Calculated properties

At the HSE06 hybrid DFT level, a Hf atom (bonded to 8 O at 2.04 to 2.66 Å; 4.7 Å from the defect's centre; 0.7 Å into the orthorhombic Hf0.5Zr0.5O2 from the interface) at an O vacancy with added H (charge +3; 1.4 Å into the amorphous SiO2 from the interface) in a stack of (100)-oriented orthorhombic Hf₀.₅Zr₀.₅O₂ on amorphous SiO₂ (remark: one small model of the interface; the alloy is an ordered stand-in; includes a wider rearrangement of the stack; atoms move off their sites; the passivant doesn't stay bonded at the defect) shows an intrinsic-atomic-orbital (IAO) charge of Hf (ground state) of 1.66 e.